crystal  space group  case  functional  remark  result
rhombohedral IrRh2Pt(11-20)  R-3m  4.1-Å-thick slab  HSE  -  WF 4.54 eV
Ta4NbV3C8  Pmm2  Ge substituting for C (site 4 of 6), 1 in 16  GGA-PBEsol  -  substitutional energy 3.93 eV
monoclinic BeGaSiN3  Cc  -  GGA-PBEsol  -  average electronic part of the relative permittivity 4.994; orientationally averaged refractive index in the long-wavelength limit 2.235
trigonal BaIrRhO6  P312  neutral point defect Li(i), 27 atoms per supercell, pure elements as reference  r²SCAN  -  ΔEf -2.62 eV
tetragonal TaMnPt2  P4/mmm  -  r²SCAN  -  unit-cell parameter a 3.895 angstrom; lattice parameter c 3.969 angstrom
orthorhombic WIr3(001)  Pmmn  9.6-Å-thick slab  r2SCAN+SOC  -  WF 5.30 eV
tetragonal ordered In0.5Ga0.5As(100)  P-4m2  18.7-Å-thick slab  r2SCAN+D3(BJ)-ATM  -  valence band maximum below the vacuum level 5.00 eV
triclinic RaBr4  P-1  -  SCAN+rVV10  doubtful: it includes the strain energy of another functional's geometry  enthalpy of formation -1.70 eV per atom
ZrCu2Sn  P63/mmc  -  r²SCAN  -  unit-cell parameter a 4.294 angstrom; lattice parameter c 8.433 angstrom
cubic Ir3Rh(111)  Pm-3m  17.6-Å-thick slab  HSE  -  calculated energy gap 0.00 eV
monoclinic TaNb6Mo2(100)  C2/m  9.7-Å-thick slab  GGA-PBEsol  -  DOS within ~0.2 eV of EF 1.028 states/eV per atom
orthorhombic Ta2RuNi5  Cmmm  -  HSE  -  enthalpy of formation -0.31 eV per atom
tetragonal RhGaO4  I41md  -  GGA-PBEsol  -  minimum optical phonon frequency ω_min at the Γ point (imaginary modes negative) 125.7 1/cm
rock-salt scandium monosulphide  Fm-3m  point defect Mg(Sc), 1-in-16 replacement  HSE  -  DOS within ~0.4 eV of EF 0.374 states/eV per atom
tetragonal In2GeSTe2  I4mm  -  GGA-PBEsol  -  atomic volume 25.8 A^3/atom
monoclinic ordered SnSi1.5Ge1.5C  C2  point defect Fe(Sn), 1-in-6 replacement  HSE  -  calculated occupied-unoccupied gap 0.074 eV; total spin magnetic moment of the cell 2 Bohr magnetons; largest local magnetic moment (spin contribution) 2.841 Bohr magnetons